First-principles data

InP in F-43m, ordered alloy with Y on 1 of 8 In sites, neutral In7YP8 cell of symmetry F-43m, in tension along [111], other stresses relaxed
functional: r²SCAN
interatomic distance of the most elongated In-P neighbor pair at 0% strain in tension: 2.585 angstrom
interatomic distance of the most elongated In-P neighbor pair at 1% strain in tension: 2.599 angstrom
interatomic distance of the most elongated In-P neighbor pair at 2.5% strain in tension: 2.622 angstrom
interatomic distance of the most elongated In-P neighbor pair at 5% strain in tension: 2.668 angstrom
interatomic distance of the most elongated In-P neighbor pair at 7.5% strain in tension: 2.723 angstrom
interatomic distance of the most elongated In-P neighbor pair at 10% strain in tension: 2.788 angstrom